DFT results

compound & symmetry & theory & bulk modulus [GPa] \\
\hline
hexagonal Y-Cu-Ga compound YCu$_4$Ga$_6$ & P-6m2 & MACE-MPA-0 (machine-learned potential) & 84 \\
orthorhombic Fe$_5$Si (iron silicide) & Cmmm & PET-OMat-S (machine-learned potential) & 154 \\